RuHf0.5Si0.5 (Pm-3m, cubic), random substitutional alloy; r2SCAN meta-GGA; mean nearest neighbour distances (Ru–Si) 2.63 Å; mean nearest neighbour distances (Ru–Hf) 2.71 Å
Ag0.375Cd0.625S (P63mc, hexagonal), random substitutional alloy; r2SCAN+rVV10; mean nearest neighbour distances (Cd–S) 2.52 Å; mean nearest neighbour distances (Ag–S) 2.46 Å
Hf0.875Ti0.125O2 (P21/c), random alloy; r2SCAN meta-GGA; mean nearest neighbour distances (Hf–O) 2.14 Å; mean nearest neighbour distances (Ti–O) 2.08 Å
Cu2ZnSi0.25Ge0.75S4 (Pmn21, orthorhombic), random substitutional alloy; r2SCAN meta-GGA; mean nearest neighbour distances (Si–S) 2.15 Å; mean nearest neighbour distances (Ge–S) 2.25 Å
Ni1.75Mg0.25V2O7 (P21/c), random alloy; r2SCAN+U; mean nearest neighbour distances (Ni–O) 2.05 Å; mean nearest neighbour distances (Mg–O) 2.07 Å
NiGe0.25Si0.75 (Pnma, orthorhombic), random substitutional alloy; r2SCAN meta-GGA; mean nearest neighbour distances (Ni–Si) 2.34 Å; mean nearest neighbour distances (Ni–Ge) 2.39 Å; mean nearest neighbour distances (Si–Si) 2.67 Å; mean nearest neighbour distances (Si–Ge) 2.72 Å; mean nearest neighbour distances (Ge–Ge) 2.73 Å
Ti0.25Ir0.75O2 (P42/mnm, tetragonal), random substitutional alloy; r2SCAN meta-GGA (remark: Its Ir was calculated without spin, though such an ion may have a moment. In our three tests the state with spin was the lower, so these values may be a wrong state's); mean nearest neighbour distances (Ir–O) 1.98 Å; mean nearest neighbour distances (Ti–O) 1.96 Å
Sr4Ir0.75Pd0.25O6 (R-3c, rhombohedral), random substitutional alloy; r2SCAN meta-GGA; mean nearest neighbour distances (Ir–O) 2.06 Å; mean nearest neighbour distances (Pd–O) 2.06 Å
Sc2Te1.875Se1.125 (Fddd, orthorhombic), random substitutional alloy; r2SCAN+rVV10; mean nearest neighbour distances (Sc–Te) 2.90 Å; mean nearest neighbour distances (Sc–Se) 2.73 Å
LaIn0.375Sc0.625O3 (Pnma), random alloy; r2SCAN meta-GGA; mean nearest neighbour distances (In–O) 2.16 Å; mean nearest neighbour distances (Sc–O) 2.11 Å
Fe0.267Ru0.733Si (Pm-3m, cubic), random substitutional alloy; r2SCAN meta-GGA; mean nearest neighbour distances (Ru–Si) 2.50 Å; mean nearest neighbour distances (Fe–Si) 2.45 Å
SrMo0.25Ge0.75O3 (Pm-3m), random alloy; r2SCAN+U; mean nearest neighbour distances (Mo–O) 2.01 Å; mean nearest neighbour distances (Ge–O) 1.91 Å